Calculated properties

When Mo3O8 (space group P2/c, monoclinic) is calculated with r2SCAN+U, the compression modulus is 31 GPa. We ran r2SCAN+U on Ni2Al6O11 (space group P-3, trigonal) and found that its compression modulus is 237 GPa. When Ti2CrAl5 (space group P4/mmm, tetragonal) is calculated with r²SCAN, the compression modulus is 111 GPa. In experiments on CuMn2O4 (Fd-3m), the bulk modulus is 198 GPa. We ran r2SCAN+U on CuMn2O4 (copper manganite) (space group Imma, orthorhombic) and found that its compression modulus is 163 GPa. We ran r²SCAN on TiTa2FeCoGeC3 (space group P4mm, tetragonal) and found that its compression modulus is 226 GPa. We ran r²SCAN on Ti3CrCo4GeSi3 (space group Pm, monoclinic) and found that its compression modulus is 171 GPa. When U2OsGa3 (space group P63/mmc, hexagonal) is calculated with r²SCAN, the compression modulus is 120 GPa. When trirutile cobalt tantalate is calculated with r2SCAN+U, the compression modulus is 207 GPa. When Ti3Mn4AlH (space group Pmmm, orthorhombic) is calculated with r²SCAN, the compression modulus is 77 GPa. We ran r2SCAN+rVV10 on Sb4Te3 (space group R-3m, rhombohedral) and found that its compression modulus is 34 GPa. When LiBiCdGeTe4 (space group Pmmm, orthorhombic) is calculated with r2SCAN+rVV10, the compression modulus is 51 GPa. We ran r²SCAN on Mn4Pt2Si (space group Pmmm, orthorhombic) and found that its compression modulus is 126 GPa. We ran r2SCAN+rVV10 on In33As28S7 (space group R3) and found that its compression modulus is 50 GPa. We ran r2SCAN+rVV10 on Ti2Nb7WSe16 (space group P-6m2, hexagonal) and found that its compression modulus is 77 GPa. We ran r²SCAN on Cr4CoAl3 (space group P4/mmm) and found that its compression modulus is 119 GPa. When Mn4AsPo2 (space group I4/mmm, tetragonal) is calculated with r²SCAN, the compression modulus is 19 GPa. Experiment gives AlPO4 (berlinite, P3121) a bulk modulus of 29.3 GPa (single crystal, 298 K, adiabatic). When AlPO4 (aluminum phosphate) (space group P-4m2, tetragonal) is calculated with r²SCAN, the compression modulus is 127 GPa. We ran r²SCAN on Ti5VNi4 (space group P4/m, tetragonal) and found that its compression modulus is 154 GPa. We ran r2SCAN+D4 on 1T-SiTe2 (space group P-3m1) and found that its compression modulus is 31 GPa. We ran r²SCAN on Ta3Be16C10 (space group P4/mmm, tetragonal) and found that its compression modulus is 232 GPa. When V5GaSb2 (space group I4/mcm, tetragonal) is calculated with r²SCAN, the compression modulus is 105 GPa. When YFeGeH (space group P4/nmm) is calculated with r²SCAN, the compression modulus is 94 GPa. We ran r²SCAN on MgW3CN4 (space group R3m) and found that its compression modulus is 329 GPa. We ran r2SCAN+U on YCu3CrTc3O12 (space group R-3, rhombohedral) and found that its compression modulus is 229 GPa.